Calculations on a C substitutional on Sb (CSb) in anti-K2NiF4-type Ca4Sb2O with r²SCAN+rVV10 with HSE06 band edges yield a number of unpaired electrons in the +1 charge state of 2, a number of unpaired electrons in the 0 charge state of 1 and a number of unpaired electrons in the -1 charge state of 0.00.
With r²SCAN with HSE06 band edges, we obtain for a F substitutional on O (FO) in Sr4AlNbO8 [P2_1/c, #14] (4e site (0.16, 0.7, 0.02)) (remark: further charges may be stable) a number of unpaired electrons in the +1 charge state of 0.00 and a number of unpaired electrons in the 0 charge state of 1.
Calculations on interstitial As in InAl2As3 [Cc] with r²SCAN+rVV10 with HSE06 band edges (remark: further charges may be stable) yield a number of unpaired electrons in the +3 charge state of 0.00, a number of unpaired electrons in the +2 charge state of 1, a number of unpaired electrons in the +1 charge state of 0.00, a number of unpaired electrons in the 0 charge state of 1 and a number of unpaired electrons in the -1 charge state of 0.00.
With r²SCAN with HSE06 band edges, we obtain for a Zr substitutional on La (ZrLa) in monoclinic lanthanum dititanate (2a site at (0.28, 0.1, 0.61)) a number of unpaired electrons in the +1 charge state of 0.00 and a number of unpaired electrons in the 0 charge state of 1.